{"formula": "bare Cu(111) surface", "case": "ordered monolayer of the phosphonic acid C10H6F17O3P (R-PO(OH)2 → RPO3H* + ½ H2, R = 1H,1H,2H,2H-perfluorodecyl), 2.6 molecules per nm², 1 per cell", "xc": "BEEF-vdW on rev-vdW-DF2 geometries", "remark": "this kind of calculation missed its lab check; such changes were mostly too negative", "Φ_coated − Φ_uncoated [eV]": -0.74}